Computed values

1. CrRuIr$_{2}$ [P4/mmm], on the lattice of NbRuIr2: DFT-LDA magnetic moment 0.2 μB per atom
2. Cs2SiF6 [Fm-3m], on the lattice of Cs2GeF6: HISS calculated band gap 10.3 eV
3. FeSc$_{2}$Si$_{2}$ [Immm]: SevenNet-0 (machine-learned potential) lowest optical phonon at the zone centre (negative if imaginary) 126.8 cm⁻¹
4. selenious anhydride [P1]: r²SCANh calculated band gap 4.5 eV
5. Hg$_{4}$S$_{2}$SeTe [P-4m2]: revTPSS volume 30 Å³ per atom
6. In$_{2}$Ga$_{2}$P$_{3}$As [Pm], +0.75% biaxial strain in the (001) plane: r²SCAN+rVV10 hole mass (harmonic mean over directions) 0.170 m_e, energy relative to the unstrained cell 1.232 meV/atom, mean in-plane stress, positive in tension 1.145 GPa
7. CsNaMgCdBi$_{2}$ [Pmm2]: r²SCAN (remark: doubtful: the gap is so narrow that the bands may be crossed or inverted) calculated smallest direct gap 0.211 eV
8. LiAgAlInS$_{4}$ [I-4], +1.5% shear strain between [001] and [100]: GGA-PBEsol (remark: doubtful) hole mass (harmonic mean over directions) 0.799 m_e
9. ZrTiSnS6 [P3m1]: r²SCAN+rVV10 calculated band gap 0.7 eV
10. CuGa4AlTe8 [P-42m]: r²SCAN onset of strong absorption (10 per μm) 1.804 eV, reflectance at 589 nm 32.59 %, refractive index at 589 nm 3.515, extinction coefficient at 589 nm 0.688, refractive index at 193 nm 1.515, extinction coefficient at 193 nm 2.291
11. CaPdGa [P2$_{1}$/c], +1% biaxial strain in the (100) plane: r²SCAN longest distance from Ga to its first shell of neighbours 2.800 Å, strain normal to the (100) plane -0.966 %
12. Eu$_{3}$MgPt$_{4}$ [P4/mmm]: HSE spin polarisation near the Fermi level 41.98 %, largest spin moment on one atom 6.944 μB